PdCoNi2 (F-43m) / DFT-LDA / net magnetic moment 0.83 μB/atom
4H-SiC (P6$_3$mc), under biaxial strain of -0.8% in the (0001) plane / GGA-PBEsol / mean electron effective mass 0.35 m_e; vs experiment: unstrained SiC (4H, P63mc): electron mass = 0.36 m_e (300 K)
BiTaSe$_4$ (Cm) / PET-OMat-S (machine-learned potential) / bulk modulus 16 GPa
CuPdNiGa (F$\bar{4}$3m) / SevenNet-l3i5 (machine-learned potential) / formation energy -0.33 eV/atom
sulvanite-type Cu$_3$TaTe$_4$ / GGA-PBEsol / volume 25.2 Å³/atom
trigonal Te (P3121), +0.75% biaxial strain in the (10-10) plane / GGA-PBE / lattice constant c 6.002 Å / density 6.007 g/cm³ / mean distance to the nearest neighbour 2.891 Å / shortest distance from Te to its first shell of neighbours 2.891 Å / longest distance from Te to its first shell of neighbours 2.896 Å / strain normal to the (10-10) plane -0.878 %; vs experiment: unstrained Te (hexagonal, P3121): a = 4.45, c = 5.92 Å; unstrained Te (metallic, P3121): density = 6.25 g/cm³ (293 K)
GdPt$_3$In$_5$Ga (Pmmn) / PBE+U / net magnetic moment 0.72 μB/atom
Li$_2$MgSn (P4/mmm) / PBE+D3(BJ) / volume 18.2 Å³/atom